| formula | space group | functional | V/N [Å³ per atom] |
|---|---|---|---|
| LaMg4Pt2 | P42/mnm | PBE | 21.4 |
| CdPd2Te3 | P-3m1 | r2SCAN+rVV10 | 24.2 |